Simulation summary

ordered AgSn$_{1.5}$Ge$_{0.5}$Te$_3$ (P-1, triclinic), neutral O in an interstitial position, 36-atom host supercell / DFT (PBEsol) / average DOS within approximately ±0.4 eV of the Fermi level 0.342 states/eV per atom
SrAg4In8 (C2/m), neutral H interstitial, 26-atom cell / HSE06 hybrid DFT / average DOS within approximately ±0.4 eV of the Fermi level 0.272 states/eV per atom
Heusler FeCo$_2$Si, Rh at the Co position, sublattice concentration 1/16 / r2SCAN meta-GGA / average DOS within approximately ±0.4 eV of the Fermi level 0.412 states/eV per atom / spin polarisation near the Fermi level -31.30 % / total spin magnetic moment of the cell 47.5 Bohr magnetons / maximum atom-resolved spin moment 3.122 Bohr magnetons
Cu$_2$SrO$_3$ (Cmmm, orthorhombic), Cd at the Sr position, sublattice concentration 1/6 / HSE06 hybrid DFT / average DOS within approximately ±0.4 eV of the Fermi level 0.241 states/eV per atom
InCu$_4$Au (F-43m, cubic) / WC / average DOS within approximately ±0.4 eV of the Fermi level 0.335 states/eV per atom
Mg4Ag2Cu (R-3m) / MS1 / average DOS within approximately ±0.4 eV of the Fermi level 0.322 states/eV per atom
ordered W$_{0.25}$Mo$_{0.75}$P$_{1.5}$As$_{0.5}$ (Cm, monoclinic), O at the P position (site 2 of 6), sublattice concentration 1/18 / HSE06 hybrid DFT / average DOS within approximately ±0.4 eV of the Fermi level 0.130 states/eV per atom
HfTaSe2Te2 (P-1), neutral Te vacancy (next to 1 Hf and 2 Ta), 24-atom cell / optPBE-vdW / average DOS within approximately ±0.4 eV of the Fermi level 0.459 states/eV per atom
Ni$_6$Co$_3$Fe$_2$Mn (P2/m, monoclinic), neutral antisite Fe on the Co sublattice (next to 2 Co, 2 Fe, 2 Mn and 6 Ni), 24-atom host supercell / DFT (PBEsol) / average DOS within approximately ±0.4 eV of the Fermi level 1.056 states/eV per atom / spin polarisation near the Fermi level -10.01 % / total spin magnetic moment of the cell 32.16 Bohr magnetons / maximum atom-resolved spin moment 2.748 Bohr magnetons
ordered Zr$_{0.5}$Ti$_{0.5}$I$_{2.5}$Br$_{0.5}$ (Cm, monoclinic) / r2SCAN+D3(BJ) / average DOS within approximately ±0.4 eV of the Fermi level 0.322 states/eV per atom / spin polarisation near the Fermi level 48.54 % / alloy formation enthalpy from the Amm2 parent compounds Zr$_2$I$_5$Br and Ti$_2$I$_5$Br -11.61 meV/atom
discandium carbide (Sc$_2$C) (P-3m1, trigonal) / r2SCAN+rVV10 / average DOS within approximately ±0.4 eV of the Fermi level 0.726 states/eV per atom
Hf13Re2Te10 (P1), close pair / rVV10 / average DOS within approximately ±0.4 eV of the Fermi level 0.510 states/eV per atom
AgPd$_8$ZnZr$_2$ (I4mm, tetragonal), far configuration / DFT (PBEsol) / average DOS within approximately ±0.4 eV of the Fermi level 0.223 states/eV per atom
MgPd4As2 (P1), neutral As vacancy (site 2 of 4), 28-atom cell / DFT (PBEsol) / average DOS within approximately ±0.4 eV of the Fermi level 0.416 states/eV per atom
VPd4Ni3Ge4 (P-4m2), Al substituting for Ni (site 3 of 3), 1 in 12 / r2SCAN meta-GGA / average DOS within approximately ±0.4 eV of the Fermi level 0.477 states/eV per atom / spin polarisation near the Fermi level -10.40 % / maximum atom-resolved spin moment 1.925 Bohr magnetons
Cu$_{21}$Si$_2$Ge (Immm, orthorhombic) / r2SCAN+rVV10 / average DOS within approximately ±0.4 eV of the Fermi level 0.268 states/eV per atom / alloy formation enthalpy from the Fm-3m parent compounds Cu$_7$Si and Cu$_7$Ge -0.700 meV/atom
Ga$_2$In$_5$Te$_5$Se$_2$ (Cm, monoclinic), Al at the In position (site 4 of 5), sublattice concentration 1/15 / r2SCAN meta-GGA / average DOS within approximately ±0.4 eV of the Fermi level 0.381 states/eV per atom
ZrTiSe4 (P2/m), Pt substituting for Ti, 1 in 4 / r2SCAN+rVV10 / average DOS within approximately ±0.4 eV of the Fermi level 0.155 states/eV per atom
Zr$_8$C$_3$N$_5$ (Cm, monoclinic), neutral Zr vacancy (site 3 of 8), 48-atom host supercell / DFT-LDA / average DOS within approximately ±0.4 eV of the Fermi level 0.224 states/eV per atom
Al$_4$Nb$_7$TiC$_4$ (P3m1, trigonal), Ge at the C position (site 2 of 4), Ge doping level: 25% / DFT (PBEsol) / average DOS within approximately ±0.4 eV of the Fermi level 0.474 states/eV per atom
SnTi$_2$Mg (P4/mmm, tetragonal), Pb at the Mg position, Pb doping level: 25% / r2SCAN+SOC / average DOS within approximately ±0.4 eV of the Fermi level 0.807 states/eV per atom
RhCu8 (I4/mmm), Ag substituting for Cu (next to 10 Cu and 2 Rh), 1 in 24 / r2SCAN+SOC / average DOS within approximately ±0.4 eV of the Fermi level 0.444 states/eV per atom
VMoSe$_2$Te$_2$ (P3m1, trigonal), Ta at the vanadium position, sublattice concentration 1/4 / r2SCAN+rVV10 / average DOS within approximately ±0.4 eV of the Fermi level 0.187 states/eV per atom / spin polarisation near the Fermi level -7.13 % / total spin magnetic moment of the cell 3.865 Bohr magnetons / maximum atom-resolved spin moment 1.281 Bohr magnetons
ordered Ba$_{0.75}$Sr$_{0.25}$Mg$_2$ (R3m, rhombohedral), neutral Sr vacancy, 48-atom host supercell / HSE06 hybrid DFT / average DOS within approximately ±0.4 eV of the Fermi level 0.765 states/eV per atom